Computed values

1. KHTe in P1: r²SCAN (remark: doubtful: it includes the strain energy of another functional's geometry) ΔE_f -0.66 eV atom⁻¹
2. WAlO4 in Cmmm: r²SCAN+rVV10 ΔE_f -2.71 eV atom⁻¹
3. ordered BeGeP0.5SbAs0.5 in P1: PBEsol ΔE_f -0.05 eV atom⁻¹
4. ordered Pd3PtZn1.5Cd0.5 in I4mm: PET-OMat-S (machine-learned potential) ΔE_f -0.36 eV atom⁻¹
5. Ca4AuZn in P4/mmm: optB88-vdW (remark: doubtful: it includes the strain energy of another functional's geometry) ΔE_f -0.43 eV atom⁻¹
6. Hf2Pt in Fd-3m: MACE-MPA-0 (machine-learned potential) ΔE_f -0.77 eV atom⁻¹
7. Sr2PtZn in P21/m: r²SCAN+SOC (remark: doubtful: it includes the strain energy of another functional's geometry) ΔE_f -0.62 eV atom⁻¹
8. CaY2Pd in P4/mmm: r²SCAN ΔE_f -0.39 eV atom⁻¹
9. NiPd3Ge4 in Cc: MACE-MPA-0 (machine-learned potential) ΔE_f -0.40 eV atom⁻¹
10. La2AgGa10 in C2/m: PBEsol (remark: doubtful: it relaxed to a cell whose proportions differ from the given one's by over 8%) ΔE_f -0.44 eV atom⁻¹
11. SrPt2SnAs in P21/m: rMS-RPBEl ΔE_f -0.80 eV atom⁻¹
12. Sc2Rh4Zn2B in I4/mmm: BEEF-vdW ΔE_f -0.70 eV atom⁻¹
13. Sr2MnTeO6 in I4/m: r²SCAN (remark: not the ground state) ΔE_f -2.33 eV atom⁻¹
14. Ta5WRu4 in P4/mmm: mBEEF (remark: doubtful: it includes the strain energy of another functional's geometry) ΔE_f -0.31 eV atom⁻¹
15. MnIr2Ni6 in P-1: MACE-MPA-0 (machine-learned potential) (remark: not the ground state) ΔE_f -0.05 eV atom⁻¹
16. Sn4PtS8Se2 in P3m1: HSE06+D3(BJ) (remark: doubtful: it includes the strain energy of another functional's geometry) ΔE_f -0.55 eV atom⁻¹